crystal  space group  method  minimum anti-site pair energy [eV]
orthorhombic mercury zinc oxide (HgZn3O4)  Pmn21  HSE06  0.23
mu-Fe7Nb6  -  r2SCAN  0.50
Heusler MnPd2Ge  -  r2SCAN  0.35
rhombohedral sodium tantalum nitride (NaTaN2)  R-3m  r2SCAN  2.34